Simulation summary

ZnSnO3 [R32], +2% biaxial strain in the (0001) plane by DFT-PBEsol → volume 11.7 Å³ per atom
Cs3ClBr2 [P-6m2] by PET-MAD-S 1.6 (machine-learned potential) → volume 46.4 Å³ per atom